Calculated properties

harmonic transition-state theory on rev-vdW-DF2 run on elementary step CH3OH* → CH3* + OH* on Rh(111) at an F precoverage of 11.9 nm⁻², 1.01 nm² cell (remark: this method missed its lab check on clean surfaces' barriers) finished: log10 k_fwd (s⁻¹) at 200 °C = -17.3, log10 k_fwd (s⁻¹) at 300 °C = -11.9, log10 k_fwd (s⁻¹) at 400 °C = -8.1, log10 k_b (s⁻¹ per site, unit coverages) at 300 °C = -2.4, log10 of the unblocked reaction probability per gas-surface encounter at 300 °C (no blocking by the layer) = -17.0
harmonic transition-state theory on rev-vdW-DF2 run on CH3CH(CH3)NCHCH3* dissociating to CH3CH(CH3)NCCH3* + H* on Al/Cu-terminated η2-CuAl(001) (b < c < a) (remark: this method missed its lab check on barriers) finished: log10 k_fwd (s⁻¹) at 200 °C = 10.0, log10 k_fwd (s⁻¹) at 300 °C = 10.6, log10 k_fwd (s⁻¹) at 400 °C = 11.0, log10 k_b (s⁻¹ per site, unit coverages) at 300 °C = 9.6, log10 of the reactive sticking coefficient at 300 °C = 0.0
harmonic transition-state theory on optB88-vdW//rev-vdW-DF2 run on reaction CoCp(CO)2* → Co(cyclo[CCHCHCHCH])(CO)2* + H* on Si-terminated CoSi2(111) precovered with 2.0 (Cp) per nm², 1.49 nm² cell (remark: the same calculation in rev-vdW-DF2 missed its lab check on clean surfaces' barriers; the layer rearranges into a higher form than its reference, and a lower one may exist; the search may have missed a lower arrangement of the layer; may be too fast, as any rise to the separated fragments isn't counted) finished: log10 k_fwd (s⁻¹) at 200 °C = 3.5, log10 k_fwd (s⁻¹) at 300 °C = 5.1, log10 k_fwd (s⁻¹) at 400 °C = 6.2, log10 of the unblocked reaction probability per gas-surface encounter at 300 °C (no blocking by the layer) = -2.0
harmonic transition-state theory on optB88-vdW//rev-vdW-DF2 run on reaction Ru(C2H5)Cp(CO)2* + O* → Ru(C2H5)(CO)2* + cyclo[CH(O)CHCHCHCH]* on Ru(10-11) (remark: the same calculation in rev-vdW-DF2 missed its lab check on barriers; the saddle is only one stage's, and another may be higher; the barrier may be far too high, as the path may not begin at the reactant's lowest pose; DFT didn't follow the whole path) finished: log10 of the site-normalized forward rate constant in s⁻¹ at unit coverages, 200 °C = -1.6, log10 of the site-normalized forward rate constant in s⁻¹ at unit coverages, 300 °C = 0.9, log10 of the site-normalized forward rate constant in s⁻¹ at unit coverages, 400 °C = 2.7, log10 k_b (s⁻¹ per site, unit coverages) at 300 °C = -1.5
harmonic transition-state theory on rev-vdW-DF2 run on the reaction WO(OH)Cl2* + H* → WOCl2* + H2O* on W(110) (remark: this method missed its lab check on barriers; the path's real top is probably higher; only an estimate, as no saddle converged; further bonds break past the saddle) finished: log10 of the site-normalized forward rate constant in s⁻¹ at unit coverages, 200 °C = -1.0, log10 of the site-normalized forward rate constant in s⁻¹ at unit coverages, 300 °C = 1.3, log10 of the site-normalized forward rate constant in s⁻¹ at unit coverages, 400 °C = 3.0, log10 k_b (s⁻¹ per site, unit coverages) at 300 °C = 12.1
harmonic transition-state theory on rev-vdW-DF2 run on loss of one H atom from adsorbed CH2C to the Al/Ru-terminated RuAl(110) surface, leaving CHC* and H* (remark: this method missed its lab check on barriers) finished: log10 k_fwd (s⁻¹) at 200 °C = 6.5, log10 k_fwd (s⁻¹) at 300 °C = 7.8, log10 k_fwd (s⁻¹) at 400 °C = 8.6, log10 k_b (s⁻¹ per site, unit coverages) at 300 °C = 6.6
harmonic transition-state theory on rev-vdW-DF2 run on AlH2Cl(ads) → AlH2(ads) + Cl(ads) on Al-terminated NiAl(100) (remark: this method missed its lab check on barriers; an earlier saddle may be higher) finished: log10 k_fwd (s⁻¹) at 200 °C = 10.2, log10 k_fwd (s⁻¹) at 300 °C = 10.5, log10 k_fwd (s⁻¹) at 400 °C = 10.7, log10 k_b (s⁻¹ per site, unit coverages) at 300 °C = 8.6, log10 of the reactive sticking coefficient at 300 °C = 0.0
harmonic transition-state theory on r2SCAN+rVV10//rev-vdW-DF2 run on loss of one Cl atom from adsorbed SiCl2OCH(CH3)2 to the Si/Ti-terminated Ti5Si3(0001) surface, leaving SiClOCH(CH3)2* and Cl* (remark: the same calculation in rev-vdW-DF2 missed its lab check on barriers; run without spin, with rev-vdW-DF2's change with spin added; the program warned about an electronic state; further bonds break past the saddle) finished: log10 k_fwd (s⁻¹) at 200 °C = 3.2, log10 k_fwd (s⁻¹) at 300 °C = 4.9, log10 k_fwd (s⁻¹) at 400 °C = 6.1, log10 k_b (s⁻¹ per site, unit coverages) at 300 °C = -6.8
harmonic transition-state theory on r2SCAN+rVV10//rev-vdW-DF2 run on the reaction cyclo[C(CH3)(SiCl3)CHCHCHCH]* → (MeCp)* + SiCl3* on Si-terminated ZrSi2(021) (axes c < a < b) (remark: the same calculation in rev-vdW-DF2 missed its lab check on barriers; further bonds break past the saddle) finished: log10 k_fwd (s⁻¹) at 200 °C = -2.1, log10 k_fwd (s⁻¹) at 300 °C = 0.9, log10 k_fwd (s⁻¹) at 400 °C = 3.0, log10 k_b (s⁻¹ per site, unit coverages) at 300 °C = -9.9, log10 of the reactive sticking coefficient at 300 °C = -7.1
harmonic transition-state theory on rev-vdW-DF2 run on reaction Co(tmeda)* + O* → Co(CH3N(CH3)CH2CHN(CH3)CH3)* + OH* on Co(0001), tmeda: tetramethylethylenediamine (remark: this method missed its lab check on barriers) finished: log10 of the site-normalized forward rate constant in s⁻¹ at unit coverages, 200 °C = -4.5, log10 of the site-normalized forward rate constant in s⁻¹ at unit coverages, 300 °C = -1.5, log10 of the site-normalized forward rate constant in s⁻¹ at unit coverages, 400 °C = 0.7, log10 k_b (s⁻¹ per site, unit coverages) at 300 °C = 4.7
harmonic transition-state theory on RPBE//rev-vdW-DF2 run on reaction Ir(Cp)* → Ir(cyclo[CCHCHCHCH])* + H* on Ir(100) finished: log10 k_fwd (s⁻¹) at 200 °C = -5.9, log10 k_fwd (s⁻¹) at 300 °C = -2.8, log10 k_fwd (s⁻¹) at 400 °C = -0.6
harmonic transition-state theory on r2SCAN+rVV10//rev-vdW-DF2 run on HCOOH* → HCO* + OH* on CH2CHCH2-precovered Mo(321) (2.7 CH2CHCH2/nm²), 1.11 nm² cell (remark: the same calculation in rev-vdW-DF2 missed its lab check on clean surfaces' barriers) finished: log10 k_fwd (s⁻¹) at 200 °C = 9.9, log10 k_fwd (s⁻¹) at 300 °C = 10.5, log10 k_fwd (s⁻¹) at 400 °C = 10.8, log10 k_b (s⁻¹ per site, unit coverages) at 300 °C = -3.6
harmonic transition-state theory on RPBE//rev-vdW-DF2 run on the reaction H2* + Br* → HBr* + H* on Si-terminated HfSi(210) (axes b < c < a) (remark: probably too high; no saddle, and the path may rise further) finished: log10 of the site-normalized forward rate constant in s⁻¹ at unit coverages, 200 °C = -7.1, log10 of the site-normalized forward rate constant in s⁻¹ at unit coverages, 300 °C = -3.4, log10 of the site-normalized forward rate constant in s⁻¹ at unit coverages, 400 °C = -0.8, log10 k_b (s⁻¹ per site, unit coverages) at 300 °C = 8.8
harmonic transition-state theory on RPBE//rev-vdW-DF2 run on the reaction Cu(hfac)(vtms)* + H* → Cu(vtms)* + Hhfac* on Al-terminated θ-CuAl2(001) precovered with 13.7 H per nm², 1.83 nm² cell, Hhfac: hexafluoroacetylacetone (enol), hfac: hexafluoroacetylacetonate, vtms: vinyltrimethylsilane, SiC5H12 (remark: the surface itself rearranges; the layer rearranges into a higher form than its reference, and a lower one may exist; it may split as it lands; may include a further rebuilding of the surface; may be too fast, as any rise to the separated fragments isn't counted) finished: log10 of the site-normalized forward rate constant in s⁻¹ at unit coverages, 200 °C = -6.2, log10 of the site-normalized forward rate constant in s⁻¹ at unit coverages, 300 °C = -2.7, log10 of the site-normalized forward rate constant in s⁻¹ at unit coverages, 400 °C = -0.2
harmonic transition-state theory on r2SCAN+rVV10//rev-vdW-DF2 run on reaction Ni(iPr-dad)2* → Ni(CH3CH(CH3)NCHCHNC(CH3)CH3)(iPr-dad)* + H* on Al-terminated Ni2Al3(10-11), iPr-dad: 1,4-diisopropyl-1,4-diazabutadiene (remark: the same calculation in rev-vdW-DF2 missed its lab check on barriers; a reactant or product has no intact minimum) finished: log10 k_fwd (s⁻¹) at 200 °C = 0.4, log10 k_fwd (s⁻¹) at 300 °C = 2.4, log10 k_fwd (s⁻¹) at 400 °C = 3.8, log10 of the reactive sticking coefficient at 300 °C = 0.0
harmonic transition-state theory on RPBE//rev-vdW-DF2 run on reaction SiH3N(CH3)2* → N(CH3)2* + SiH3* on Si-terminated PtSi(011) (axes b < a < c) precovered with 5.1 F per nm², 1.58 nm² cell (remark: the surface itself rearranges; the layer rearranges into a higher form than its reference, and a lower one may exist; may be too fast, as any rise to the separated fragments isn't counted) finished: log10 k_fwd (s⁻¹) at 200 °C = -4.8, log10 k_fwd (s⁻¹) at 300 °C = -1.9, log10 k_fwd (s⁻¹) at 400 °C = 0.1